First-principles data

## Sc4PdAg3 (space group P4/mmm), (110) surface, 11.8 Å film
HSE results
remark: doubtful: it includes the strain energy of another functional's geometry
surface energy σ: 1.21 J m⁻²

## Al3TiZr2(10-10) surface (space group P63/mmc, hexagonal), 14.0 Å thick film
HSE results
remark: doubtful: it includes the strain energy of another functional's geometry
surface energy σ: 1.76 J m⁻²

## 3R-calcium digermanide(11-20) surface (space group R-3m, rhombohedral), 9.9 Å thick film
rMS-RPBEl results
remark: doubtful: it includes the strain energy of another functional's geometry
surface energy σ: 0.89 J m⁻²

## Ag2Al3(10-11) surface (space group R-3m, rhombohedral), 10.2 Å thick film
r²SCAN results
surface energy σ: 0.97 J m⁻²

## Ti3V2N4 (space group C2/m), (110) surface, 11.1 Å film
PET-OMat-S (machine-learned potential) results
surface energy σ: 2.84 J m⁻²

## copper iron tin sulphide(100) surface (space group I-42m, tetragonal), 5.4 Å thick film
GGA-PBEsol results
remark: not the ground state
surface energy σ: 0.73 J m⁻²

## AlCsTe2(100) surface (space group C2/c, monoclinic), 11.1 Å thick film
PET-MAD-S 1.6 (machine-learned potential) results
surface energy σ: 0.20 J m⁻²

## CrMo2N4W(11-20) surface (space group P-6m2, hexagonal), 7.0 Å thick film
HSE results
remark: doubtful: it includes the strain energy of another functional's geometry
surface energy σ: 2.54 J m⁻²